{"formula": "NiPtZn₃ (001) surface", "sg": "C2/c", "case": "film thickness 8.6 Å", "xc": "HSE06", "remark": "doubtful: it includes the strain energy of another functional's geometry", "surface energy [J/m^2]": 1.27}
{"formula": "CoCu₂Sc₃ (010) surface", "sg": "Cmmm", "case": "film thickness 6.7 Å", "xc": "HSE12s", "work function [eV]": 3.68}
{"formula": "BaGeSi", "sg": "Amm2", "xc": "SOGGA", "density of states N(E) averaged over approximately E_F ± 0.4 eV [states/eV per atom]": 0.509, "mixing energy relative to BaSi₂ and BaGe₂ in the P6/mmm structure [meV atom⁻¹]": 24.45}
{"formula": "As₄BGa₂In (010) surface", "sg": "Cm", "case": "film thickness 7.8 Å", "xc": "r2SCAN", "calculated minimum vertical band gap [eV]": 1.317}
{"formula": "HfFeCo4", "sg": "F-43m", "case": "neutral Co-on-Hf antisite, 24-atom cell, from the pure elements", "xc": "HSE06", "remark": "doubtful: it includes the strain energy of another functional's geometry", "energy of formation [eV]": 0.11}
{"formula": "O₂Rb", "case": "(100) film, approx. thickness 10 Å, Cs instead of the outermost Rb", "xc": "PBEsol", "work function [eV]": 3.54}
{"formula": "AuBr₄K₂", "sg": "P4/mmm", "case": "neutral gold vacancy, 28-atom supercell", "xc": "PBEsol", "density of states N(E) averaged over approximately E_F ± 0.4 eV [states/eV per atom]": 0.230}
{"formula": "La2Pd4InAl", "sg": "P-3m1", "xc": "PBEsol", "density of states N(E) averaged over approximately E_F ± 0.4 eV [states/eV per atom]": 0.538}